Pt at the Ni position in Sc₄Ni₂ZnGa (space group R3̄m, no. 166) (sublattice concentration 1/8) was studied in optPBE-vdW (remark: doubtful: it includes the strain energy of another functional's geometry), where its substitution energy equals -1.6 eV. The (001) surface of PdPS (space group P213) (14.5 Å film) was studied in GGA-PBEsol, where its density of states within about 0.2 eV of the Fermi level equals 0.355 states/eV per atom. Fe3Co2NiGe3 (space group Amm2) was studied in AM05, where its net moment equals 0.9 μB per atom. MnBiVO₅ (space group P1, no. 1) was studied in HSE06 hybrid DFT, where its lattice constant a equals 5.396 Å, its lattice constant b equals 6.952 Å and its lattice constant c equals 7.038 Å. The (10-11) surface of Ru2Pt3 (space group R-3m) (4.7 Å film) was studied in r2SCAN meta-GGA, where its density of states within about 0.2 eV of the Fermi level equals 1.459 states/eV per atom. Mo at the Sn position in kesterite copper zinc tin sulfide (sublattice concentration 1/5) was studied in TASK, where its net spin moment of the cell equals 2 μB and its largest spin moment on one atom equals 1.729 μB. Within GGA-PBEsol, Ge at the Mn position in FrRbMnF₅ (space group Pmmm, no. 47) (sublattice concentration 1/4) is found to have a substitution energy of 0.7 eV. Within BEEF-vdW, LuPdSn (space group P31m) is found to have a density of states within about 0.4 eV of the Fermi level of 0.420 states/eV per atom. A neutral N vacancy (next to 4 In and 2 Sc) in ScInN₂ (space group C2/c, no. 15) (cell size N_atoms = 32) was studied in r2SCAN meta-GGA, where its computed widest gap near the Fermi level equals 0.626 eV and its computed gap between filled and empty levels equals 0.000 eV. The (11-20) surface of Hf4AlC2Se (space group P-6m2) (6.6 Å film) was studied in HSE06 hybrid DFT (remark: doubtful: it includes the strain energy of another functional's geometry), where its surface energy equals 2.3 J/m². Within HSE12s, BaSrCaLaTe₄ (space group P2/m, no. 10) is found to have a volume of 36 Å³ per atom. Within optB88-vdW, HfZrN₂ (space group P6̄m2, no. 187) (remark: doubtful) is found to have a mean Fermi velocity of 4.631 10⁵ m/s. Within r2SCAN meta-GGA, NbW₂Mo₈ (space group C2/m, no. 12) is found to have a shortest distance between two atoms of 2.705 Å. CaMg₅Zn₂ (space group Immm, no. 71) was studied in PET-OMat-S (machine-learned potential) (remark: doubtful: it relaxed to a cell whose proportions differ from the given one's by over 8%), where its volume equals 23 Å³ per atom. Within GGA-PBEsol, the (010) facet of zirconium germanate (ZrGeO₄) (space group P2₁/c, no. 14) (slab thickness = 9.3 Å) is found to have an electron affinity of 4.8 eV. I at the S position (6-fold site) in barium hafnium sulfide (BaHfS₃) (space group Cmmm, no. 65) (sublattice concentration 1/18) was studied in r2SCAN+D3(BJ), where its substitution energy equals 1.5 eV.